DFT results

crystal; symmetry; case; theory; remark; result; experiment
GeSi5; P-6m2, No. 187; As_{Si} center (site 2 of 5), 1/40 substitution; r2SCAN+rVV10; doubtful; "cell spin magnetic moment 0.000 μB; largest single-site spin moment (m_max) 0.000 μB"; -
LiNbO3-type TiNiO3; -; N_{O} center, 1/24 substitution; r2SCAN+rVV10; "not the ground state; doubtful: it includes the strain energy of another functional's geometry"; substitutional energy 4.21 eV; -
chalcopyrite GaAgSe2; I-42d, No. 122; -; HSE06; -; "calculated largest eigenvalue gap in the neighborhood of the Fermi level 1.403 eV; calculated energy gap between occupied and unoccupied states 1.403 eV"; band gap 1.8 eV (chalcopyrite, 298 K)
ZnCdMg4O6; C2/m, No. 12; neutral V_{Mg} center (site 1 of 2), periodic cell with 24 atoms; r2SCAN+D3(BJ); -; "calculated largest eigenvalue gap in the neighborhood of the Fermi level 2.761 eV; calculated energy gap between occupied and unoccupied states 0.000 eV"; -